Simulation summary

r2SCAN meta-GGA gives Sc₃Pd₂Cu [No. 164] a volume of 17.6 Å³ per atom.

r2SCAN meta-GGA predicts that CuScSe2 [P3m1] has a volume of 21.0 Å³ per atom.

PET-OMat-S (machine-learned potential) predicts that Ca₂HfS₂Se₂ [No. 139] has a volume of 25.7 Å³ per atom.

optPBE-vdW predicts that PtNb2Te6 [C2/m] (at 2 GPa) has a volume of 26.8 Å³ per atom.

HSE06 hybrid DFT gives NaSrHfNbO₆ [No. 129] a volume of 13.0 Å³ per atom.

BEEF-vdW predicts that Pb5SnS5Te [P3m1] has a volume of 30.3 Å³ per atom.

r2SCAN meta-GGA gives LaCr₄Se₈ [No. 166] (spins ferromagnetic) a volume of 24.5 Å³ per atom.

EAM (force field) predicts that Ta₃Co₅ [No. 65] (remark: doubtful: it relaxed to a cell whose proportions differ from the given one's by over 8%) has a volume of 13.1 Å³ per atom.